Task: estimate the DFT (r2SCAN) result for BaCa$_2$Au$_2$ (Cmc2$_1$, no. 36).
Answer: interband imaginary permittivity ε″ at 0.5 eV 71, interband imaginary permittivity ε″ at 0.75 eV 51, interband imaginary permittivity ε″ at 1 eV 36, interband imaginary permittivity ε″ at 1.25 eV 26, interband imaginary permittivity ε″ at 1.5 eV 18 and interband imaginary permittivity ε″ at 2 eV 8.0